The (111) surface plane of ScTi$_{5}$N$_{4}$ (P$\bar{1}$) was studied in DFT-PBEsol, where its surface energy σ equals 1.79 J/m^2.
Within r2SCAN+rVV10, Cs$_{2}$NaInBi$_{2}$ (Ibam) is found to have a crystal density of 5.61 g/cm³ and a cohesive energy per atom of 2.31 eV/atom.
Within DFT-HSE06, MnIn14GeTe8Se16 (Cm) is found to have a theoretical electronic band gap of 2.04 eV.
Within DFT-r2SCAN, YAl2N3 (Cmc21) is found to have a magnetization M of 0.00 μB per atom.
Within r2SCAN, Reuss's bound at 300 K, PbMn13SeS13 (R3) is found to have a B$_{R}$ (300 K, r2SCAN) of 73.9 GPa.
K$_{2}$Ba$_{2}$Te$_{3}$ (I2$_{1}$3) was studied in r2SCAN, of the electrons alone, at long wavelengths, where its refractive index (RI) equals 2.237 and its refractive index anisotropy (Δn) equals 0.000.
Within DFT-r2SCAN, Gd$_{2}$Ni$_{2}$O$_{7}$ (Fd$\bar{3}$m) is found to have a heat of formation of -2.19 eV/atom.
Within DFT-r2SCAN, Co$_{4}$Be$_{5}$Ge (R$\bar{3}$m) is found to have a heat of formation of -0.17 eV/atom.
Within r2SCAN+rVV10, Ta35AgTe5Se5 (P4) (remark: the magnetic order is undecided) is found to have a max. atomic moment of 0.89 μ_B, a magnetization of 0.02 T, a modulus of the electron spin polarization P(E$_{F}$) of 1 % and a magnetic energy difference ΔE = E$_{other}$ − E$_{FM}$ (lowest-energy other order) of 0.0 meV per magnetic atom.
Within DFT-r2SCAN, MgAuAl (F-43m) is found to have an atomic volume of 19.8 Å3/atom.
CaCu2ZrO4 (P2/c) was studied in DFT-r2SCAN, where its magnetization M equals 0.00 μB per atom.
LiLa$_{7}$Ni$_{8}$O$_{16}$(O$_{2}$)$_{8}$ (P1) was studied in DFT-HSE06 (remark: the magnetic order is undecided), where its max. atomic moment equals 0.86 μ_B, its magnetization equals 0.00 T and its magnetic energy difference ΔE = E$_{other}$ − E$_{FM}$ (lowest-energy other order) equals -1 meV per magnetic atom.
Within r2SCAN+rVV10, BaLa$_{3}$Ga$_{4}$ (Pmmn) is found to have a heat of formation of -0.63 eV/atom.
The (019) surface plane of Pd$_{2}$IrSbTe$_{2}$ (Pnma) was studied in DFT-PBEsol (remark: perhaps lowered by a distortion), where its surface energy σ equals 0.80 J/m^2.
Within r2SCAN+rVV10, BaZnGeO (P4/nmm) is found to have a crystal density of 6.13 g/cm³, an energy above the lowest-energy combination of other phases of 170 meV/atom, a cohesive energy per atom of 4.04 eV/atom and a total density of states (TDOS) at E$_{F}$ of 0.17 per eV per atom.
Within r2SCAN+rVV10, Rb$_{2}$AgVSe$_{4}$ (Fddd) is found to have a shear modulus μ of 8 GPa and a modulus of elasticity in tension of 22 GPa.
Within DFT-r2SCAN, InV$_{2}$O$_{5}$ (Cmcm) is found to have an equilibrium crystal shape (ECS) elongation of 1.1, an equilibrium morphology flatness of 1.13, a relative area of the most exposed facet family in the Wulff construction of 58 %, a mean surface energy of the equilibrium morphology of 0.93 J/m^2, a 5 nm particle formation energy of -2.260 eV/atom and a sphericity (Wulff construction) of 0.86.
Within r2SCAN+DMFT at 600 K with a fixed double counting, Co$_{2}$VGa (Fm$\bar{3}$m) (double counting: fixed, kelvin: 600) is found to have a magnetic-ion contribution to the states at the poorer edge of the DMFT gap (0 if there is no gap or a wide band sets it) of 0.00 %.
magnesium aluminate (MgAl$_{2}$O$_{4}$) (I4$_{1}$/amd) was studied in DFT-HSE06, where its theoretical smallest direct gap equals 7.08 eV.
Ca$_{12}$Si$_{3}$O$_{16}$(OH)$_{4}$ (P4/n) was studied in DFT-PBEsol, where its hydrogenic donor binding energy equals 36.16 meV, its effective donor Bohr radius a$_{D}$ equals 11.7 Å and its effective static dielectric constant seen by a point charge equals 17.1.
Co$_{3}$Pd (R$\bar{3}$m) was studied in DFT-r2SCAN, where its crystal density equals 9.78 g/cm³, its energy above the lowest-energy combination of other phases equals 82 meV/atom, its cohesive energy per atom equals 4.50 eV/atom and its total density of states (TDOS) at E$_{F}$ equals 0.75 per eV per atom.
Within DFT (LDA), ScCo2As (Fm-3m) (compare: mixture) is found to have a LDA equilibrium volume of 12.31 Å3/atom, an energy of formation ΔE$_{f}$ (DFT-LDA) of -0.493 eV/atom and a LDA max. site moment of 0.89 μ_B.
Experiment gives CdP2 (Pna21) a density of 4.19 g/cm³ (α, single crystal, directly measured density). Within r2SCAN+rVV10, orthorhombic cadmium diphosphide is found to have a crystal density of 4.18 g/cm³, an energy above the lowest-energy combination of other phases of -29 meV/atom and a cohesive energy per atom of 2.98 eV/atom.
Experimentally, Ge0.5Si0.5 (alloy, amorphous) has an optical gap of 1.45 eV (film, hydrogenated a-Si,Ge:H, about 50 at.% Ge, glow discharge, Tauc plot). ordered Ge$_{0.5}$Si$_{0.5}$ (P$\bar{6}$m2) was studied in DFT-HSE06, where its theoretical smallest direct gap equals 0.90 eV and its theoretical SOC-corrected band gap equals 0.58 eV.
Within DFT-r2SCAN, Zr$_{16}$N$_{16}$H (P$\bar{6}$m2) (no spin) is found to have a crystal density of 7.19 g/cm³, a cohesive energy per atom of 7.03 eV/atom and a total density of states (TDOS) at E$_{F}$ of 0.162 per eV per atom.
nickel metavanadate (NiV$_{2}$O$_{6}$) (C2/m) was studied in r2SCAN+U (remark: the magnetic order is undecided), where its max. atomic moment equals 1.69 μ_B, its magnetization equals 0.00 T and its magnetic energy difference ΔE = E$_{other}$ − E$_{FM}$ (lowest-energy other order) equals 0.0 meV per magnetic atom.
The (01-12) surface of Al3MoO6 (R32) was studied in r2SCAN+U, where its surface energy σ equals 2.18 J/m^2.
Within a learned potential, on slabs that it relaxed and DFT didn't, Li$_{4}$Ho$_{5}$Ni$_{4}$Ge$_{6}$ (P4/mbm) (face: (0 0 1)) is found to have an area-weighted surface energy of the Wulff shape (MLIP-relaxed slabs, no DFT relaxation) of 1.34 J/m^2, an area fraction of the dominant facet family in the Wulff shape (MLIP-relaxed slabs, no DFT relaxation) of 32 %, an equilibrium crystal shape (ECS) flatness (slabs relaxed by ML potential, not DFT) of 1, an equilibrium morphology elongation (slabs optimised with an ML potential, not with DFT) of 1.02, a sphericity Ψ of the Wulff construction from slabs optimized with a machine-learned interatomic potential and not with DFT of 0.97 and a proportion of the equilibrium habit covered by {001} faces, based on MLP-relaxed slabs without DFT re-relaxation of 0.00 %.
Within B3LYP, chalcopyrite BeSiAs$_{2}$ is found to have a heat of formation of -0.30 eV/atom.
Tl$_{4}$TiSiO$_{10}$ (P2$_{1}$/m) was studied in HSEsol, where its heat of formation equals -1.55 eV/atom.
MnPd$_{3}$Zn$_{2}$ (P2/m) was studied in DFT-r2SCAN, where its crystal density equals 9.82 g/cm³, its energy above the lowest-energy combination of other phases equals 15 meV/atom, its cohesive energy per atom equals 3.64 eV/atom and its total density of states (TDOS) at E$_{F}$ equals 0.19 per eV per atom.
Zn2GeO4 (R-3) was studied in DFT-HSE06, where its heat of formation equals -1.67 eV/atom.